According to r2SCAN, CoThN [Cmcm] has a volumetric mass density of 10.50 g/cm3, a cohesive energy (E_coh) of 6.09 eV per atom and a DOS at the Fermi level of 0.371 per eV per atom. At the r2SCAN+rVV10 level, Cd3AsAt3 [#38] shows a volumetric mass density of 6.44 g/cm3. At the r2SCAN level, Ba2TiVO6 [#123] shows a volumetric mass density of 6.26 g/cm3, a formation energy with respect to competing phases of 51 meV/atom, a cohesive energy (E_coh) of 6.22 eV per atom and a DOS at the Fermi level of 0.19 per eV per atom. According to r2SCAN+rVV10, 1T-Gd2CCl2 has a volumetric mass density of 5.88 g/cm3, a formation energy with respect to competing phases of 12 meV/atom and a cohesive energy (E_coh) of 5.55 eV per atom. According to r2SCAN+rVV10, LaYS2I2 [#13] has a volumetric mass density of 4.18 g/cm3, a formation energy with respect to competing phases of 59 meV/atom and a cohesive energy (E_coh) of 5.04 eV per atom. According to r2SCAN, CrV2O7 [#5] has a volumetric mass density of 3.49 g/cm3, a formation energy with respect to competing phases of 52 meV/atom, a cohesive energy (E_coh) of 5.61 eV per atom and a DOS at the Fermi level of 0.07 per eV per atom. According to r2SCAN+U, Rb3Co2O5 [#12] has a volumetric mass density of 4.13 g/cm3 and a formation energy with respect to competing phases of 18 meV/atom. At the r2SCAN+U level, KSrTiOsO6 [F-43m] shows a volumetric mass density of 6.40 g/cm3 and a DOS at the Fermi level of 0.091 per eV per atom. According to PBE, K2RuN2 [#139] has a volumetric mass density of 3.12 g/cm3, a formation energy with respect to competing phases of 562 meV/atom, a cohesive energy (E_coh) of 3.32 eV per atom and a DOS at the Fermi level of 0.90 per eV per atom. At the r2SCAN level, Ho2PtCu3Si4 [#115] shows a volumetric mass density of 8.71 g/cm3 and a DOS at the Fermi level of 0.289 per eV per atom. According to PBE, CsNdMgTe3 [#63] has a volumetric mass density of 4.64 g/cm3 and a formation energy with respect to competing phases of -14 meV/atom. According to r2SCAN, SrB3C3 [Pm-3n] has a volumetric mass density of 4.48 g/cm3, a cohesive energy (E_coh) of 6.14 eV per atom and a DOS at the Fermi level of 0.13 per eV per atom. At the r2SCAN level, Fe5O8 [#12] shows a volumetric mass density of 4.98 g/cm3, a formation energy with respect to competing phases of 48 meV/atom and a cohesive energy (E_coh) of 5.12 eV per atom. At the r2SCAN level, AgLuS2 [#14] shows a volumetric mass density of 6.68 g/cm3 and a cohesive energy (E_coh) of 4.77 eV per atom. According to r2SCAN, Co2NiBe5 [#123] has a volumetric mass density of 5.48 g/cm3, a formation energy with respect to competing phases of 46 meV/atom, a cohesive energy (E_coh) of 4.38 eV per atom and a DOS at the Fermi level of 0.38 per eV per atom. According to r2SCAN, Ta3MnCo8 [#115] has a volumetric mass density of 11.79 g/cm3, a formation energy with respect to competing phases of 42 meV/atom, a cohesive energy (E_coh) of 5.53 eV per atom and a DOS at the Fermi level of 0.67 per eV per atom.